Within r2SCAN meta-GGA, an aluminum-on-silicon substitution neighboring carbon on the silicon site in 3C-SiC (No. 216) (charge-state-specific ground-state geometry) (remark: not checked against measurements) is found to have a lowest eigenvalue of the elastic dipole tensor in charge state 0 (positive for lattice expansion) of -12.8 eV, a P_2 (q = 0), elastic dipole tensor eigenvalue with P_1 ≤ P_2 ≤ P_3 (positive for expansion) of -6.7 eV and a largest principal value of the elastic dipole tensor in charge state 0 (positive for lattice expansion) of -6.5 eV. Within HSE06 hybrid DFT, a calcium-on-hafnium substitution neighboring a nitrogen-on-oxygen substitution in monoclinic HfO2 (charge -2, spin 1/2, on the O site with 4 Hf at a mean 2.20 Å, about C1 symmetry, nucleus: O with 3 Hf at 2.11 to 2.16 Å and 1 Ca at 2.28 Å, 2.76 Å from the atom with the most spin) is found to have a ¹⁷O A_iso of -9.17 MHz, an axial component of the ¹⁷O hyperfine tensor, (A∥ − A_iso)/2 of -3.78 MHz, a C_Q(¹⁷O) of 1.63 MHz, a quadrupolar asymmetry parameter η_Q of 0.42, a Voronoi spin population of the atom of 0.020 electrons and a s-orbital spin population in the atom's PAW sphere of 0.001 electrons. A Si atom (in H2ISi; bonded to 2 H and I, and to O of the surface) of reacted SiH2I2 (split into H2ISi (on La and O) and I (on La)) on bare hexagonal La2O3(0001) surface (adsorbate coverage of 0.83 per nm²) was studied in r2SCAN ΔSCF on r2SCAN+rVV10 geometries (remark: not checked against measurements; other products may be lower; a little less sure, as it converged slowly), where its Si 2p3/2 binding energy minus that of Si coordinated by 2 H and 2 I in gas-phase SiH2I2 equals -1.68 eV and its final-state component of the Si 2p3/2 CLS vs Si bonded to 2 H and 2 I in SiH2I2(g) equals -0.76 eV. Within ωB97M-V/C-PCM//B3LYP-D4, the aqueous-phase oxidation of GeH2(SiH3)-SiH3 (a cluster representing SiGe) at the Ge-Si bond by the HO2⁻ ion (stepwise oxidative pathway, 1 M etchant, 4 added explicit waters) (remark: this method missed its lab check; the change with temperature is unreliable; ωB97M-V's barriers for Ge and SiGe are far above those from measured etch rates) is found to have a common logarithm of the transition-state theory (TST) rate per bond per second in 1 molar etchant at 80 °C of 6.1.